At the r²SCAN level, the Cu1 Ni2 Sb1(110) surface [Fm-3m, no. 225] (film thickness 8.3 Å) shows a work function φ of 4.66 eV.

According to PBEsol, a neutral Hf self-interstitial (Hf_i) in C1 Ga1 Hf3 [Cmcm, no. 63] (30-site supercell) has a DOS within ~0.4 eV of EF of 0.517 states/eV per atom.

According to HSE03, the Cd3 Mg1 S2 Se2(11-20) surface [R3m, no. 160] (film thickness 8.4 Å) has an ionisation energy of 6.36 eV.

In experiments on AlP (F-43m), the band gap is 2.42 eV (cubic). According to DD-r2SCANH, zincblende aluminum monophosphide [F-43m, no. 216] has a computed largest gap near EF of 2.639 eV and a computed HOMO-LUMO gap of 2.639 eV.

According to LDA, Ga3 Zr5 [I4/mcm, no. 140] has a DOS within ~0.4 eV of EF of 1.056 states/eV per atom.

At the HSE06 level, S4 Sn1 Zn3 [P-43m, no. 215] shows a computed electronic band gap of 1.13 eV.

According to LDA, Bi1 Ga1 Sb2 Te6 [P1, no. 1] (remark: doubtful: the cell's symmetry or starting geometry may have kept it from a lower structure) has a DOS within ~0.4 eV of EF of 0.294 states/eV per atom.

At the HSE06 level, a Cr-for-Fe substitution (Cr_Fe) in Fe3 Te8 [R-3, no. 148] (site fraction 1/9) shows a total magnetization of the cell of 13.89 μ_B and a maximum atom-resolved spin moment of 3.423 μ_B.

According to r2SCAN+rVV10, the neutral Pt vacancy (V_Pt) in Li2PtF6 (lithium hexafluoroplatinate(IV)) [P42/mnm, no. 136] (pure-element reservoirs, 36-atom supercell) (remark: doubtful: it includes the strain energy of another functional's geometry) has an E_form of 11.21 eV.

According to PBEsol, TaNb2Si2 [P4/mbm] has a DOS within ~0.2 eV of EF of 0.615 states/eV per atom.

According to HSEsol, the Ag1 Al2 Cu1 Te4(100) surface [I-42m, no. 121] (film thickness 9.1 Å) has an ionisation energy of 5.59 eV.

At the r2SCAN+D3(BJ) level, the Al2 Cu1 Ti1(11-20) surface [R-3m, no. 166] (film thickness 5.6 Å) (remark: doubtful: it includes the strain energy of another functional's geometry) shows a surface energy γ of 1.61 J/m².